Computed values

A C atom (bonded to 2 H, C and Ga; one of 3 alike) of intact adsorbed GaEt3 on SiO<sub>2</sub>(101) (α-cristobalite, single SiOH: 4.9 nm⁻²) (adsorbed at an areal density of 0.61/nm²) was studied in r2SCAN ΔSCF on r2SCAN+rVV10 geometries (remark: not checked against measurements), where its core-level C 1s binding-energy shift (relative to C bonded to 2 H, C and Ga in gaseous GaEt3) equals -0.66 eV, its initial-state part of the C 1s shift (relative to C bonded to 2 H, C and Ga in gaseous GaEt3) equals -0.12 eV and its final-state (screening) part of the C 1s shift (relative to C bonded to 2 H, C and Ga in gaseous GaEt3) equals -0.54 eV.

Within PBEsol ΔSCF on r2SCAN+rVV10 geometries, a C atom (in C7H9Ru; bonded to H, 2 C and Ru; one of 4 alike) of the adsorbed product of the step Ru(EtCp)2 → Ru(EtCp)* + EtCp* on Ru(0001), with a quarter layer of O in hcp hollows (2×2) (coverage 0.99 per nm²) (remark: not checked against measurements; the product may have lower forms) is found to have a C 1s XPS chemical shift vs. C bonded to H, 2 C and Ru in the free Ru(EtCp)2 molecule (non-hydrogen neighbours at 1.43, 1.43 and 2.18 Å), after addition of the work function of the adsorbate-free surface of 0.26 eV.

A C atom (in C12H14Hf; bonded to 3 C and Hf; C-C 1.41 to 1.49 Å, C-Hf 2.62 Å) of the adsorbed product of the step O-H* + O-Hf(MeCp)2(OMe)* → (O)2Hf(MeCp)2* + MeOH (earlier: Hf(MeCp)2Me(OMe) binds at O-H and loses Me as CH4) on hydroxylated monoclinic HfO<sub>2</sub>(-111) surface (2.3 terminal OH/nm², 2.3 bridging OH/nm²) (adsorbed at an areal density of 0.76/nm²) was studied in r2SCAN ΔSCF on r2SCAN+rVV10 geometries (remark: not checked against measurements; the product may have lower forms), where its core-level C 1s binding-energy shift (relative to C bonded to 3 C and Hf in gaseous Hf(MeCp)2Me(OMe)) equals -0.14 eV, its initial-state part of the C 1s shift (relative to C bonded to 3 C and Hf in gaseous Hf(MeCp)2Me(OMe)) equals 0.77 eV and its final-state (screening) part of the C 1s shift (relative to C bonded to 3 C and Hf in gaseous Hf(MeCp)2Me(OMe)) equals -0.91 eV.